First-principles data

When the band of the C-H stretch of CH bonded to two C and Ru (5 modes per cell) at the reacting site before the step O-Ru(C5H5)* + HCOOH → O-Ru(O2CH)* + CpH (earlier: RuCp2 binds at O-H and loses Cp as CpH) on α-cristobalite SiO2(101) with 4.9 single silanols per nm² (1.6 nm² cell) is calculated with rev-vdW-DF2, the mean length of the bonds involved in the stretch is 1.090 Å. When the band of the Si-C stretch of CH2 bonded to C and Si (2 modes per cell) at the reacting site after the step N-H* + Si(nPr)Cl3 → N-Si(nPr)Cl2* + HCl on β-Si3N4(0001) with surface densities of 6.0 nm⁻² for NH2 and 6.0 nm⁻² for NH (computational cell 1.5 nm² in area) is calculated with rev-vdW-DF2 (remark: the product may have lower forms), the mean length of the bonds involved in the stretch is 1.865 Å.